DFT results

We ran HSE06 + one-dimensional multiphonon theory on a nearest-neighbor $\mathrm{Li_{Ga}}$–$\mathrm{S_{N}}$ pair in GaN (gallium nitride) (spin magnetic moments of 1 and 0 μB in charge states 0 and -1, respectively) (remark: from an extrapolated curve; near or past the s-wave limit, so it only shows fast capture; such values missed their lab check badly, and real capture can be far faster) and found that its direct NMP hole capture cross section, 300 K, charge state -1 is 5e-13 cm², its direct NMP hole capture cross section, 150 K, charge state -1 is 9.2e-13 cm², its direct NMP hole capture cross section, 450 K, charge state -1 is 3.5e-13 cm², its hole capture coefficient C$_p$ at room temperature by direct multiphonon capture, initial charge state -1 is 5e-06 cm³/s and its apparent activation energy E$_σ$ for hole capture at charge -1, from the cross-section near 300 K is -0.02 eV.
When $\mathrm{Al_{C}}$ in 4H-silicon carbide (at the h site of C, total magnetic moment 2 μ_B for q = +1 and 1 μ_B for q = 0) is calculated with r2SCAN + one-dimensional multiphonon theory with HSE06 coupling (remark: the same atoms are lower as another defect; the spin is unsure; from an extrapolated curve; other routes probably dominate; such values missed their lab check badly, and real capture can be far faster), the direct MPE electron capture cross section at room temperature (initial charge +1) is 3.6e-22 cm² and the direct NMP hole capture cross section, 300 K, charge state 0 is 5.4e-17 cm².
When a nearest-neighbor $\mathrm{Ba_{Hf}}$–$\mathrm{F_{O}}$ pair in monoclinic hafnium oxide (space group P2$_1$/c, #14) (O site with Hf coordination number 3 and average bond distance 2.08 Å, supercell moment 0 μB for charge +1, 1 μB for charge 0) is calculated with DD-r2SCAN + one-dimensional multiphonon theory with HSE06 coupling (remark: one charge is never the lowest (negative U); the host also self-traps holes; from an extrapolated curve; such values missed their lab check badly, and real capture can be far faster), the direct NMP hole capture cross section, 300 K, charge state 0 is 2.5e-17 cm².
We ran DD-r2SCAN + one-dimensional multiphonon theory with HSE06 coupling on a nearest-neighbor $\mathrm{Li_{Ga}}$–$\mathrm{V_{O}}$ pair in beta-gallium oxide (4 O around the Ga site (mean 1.84 Å) and 3 Ga around the O site (mean 1.91 Å), M = 2 μ_B for charge +2, 1 μ_B for charge +1) (remark: the host also self-traps holes; from an extrapolated curve; the repulsion is overstated; such values missed their lab check badly, and real capture can be far faster) and found that its direct NMP hole capture cross section, 300 K, charge state +1 is 7.8e-20 cm².
When a nearest-neighbor $\mathrm{S_{Si}}$–$\mathrm{O_{i}}$ pair in Si (silicon) (spin magnetic moments of 0 and 1 μB in charge states +2 and +1, respectively) is calculated with r2SCAN + one-dimensional multiphonon theory with HSE06 coupling (remark: such values missed their lab check badly, and real capture can be far faster), the direct NMP hole capture cross section, 300 K, charge state +1 is 3e-16 cm².
We ran r2SCAN + one-dimensional multiphonon theory with HSE06 coupling on a nearest-neighbor $\mathrm{Hf_{Si}}$–$\mathrm{F_{i}}$ pair in alpha-quartz silica (space group P3$_2$21, #154) (spin magnetic moments of 1 and 0 μB in charge states 0 and -1, respectively, metastable in charge state 0) (remark: from an extrapolated curve; near or past the s-wave limit, so it only shows fast capture; such values missed their lab check badly, and real capture can be far faster) and found that its direct NMP hole capture cross section, 300 K, charge state -1 is 2.4e-12 cm².